Calculated properties

RbK2CuSe2 [I4/mmm] by DFT (r2SCAN) -> CBM effective mass 0.39 mₑ